Calculated properties

zincblende ZnS / PBEsol on HSE06 bands with spin–orbit coupling / spherically averaged electron mobility μ_n (300 K): 460.8 cm²/Vs / hole mobility μ_h at 300 K (averaged over directions): 47.69 cm²/Vs [experimental value: electron mobility 180 cm²/(V s) (sphalerite, 298 K), hole mobility 10 cm²/(V s) (β, zincblende)]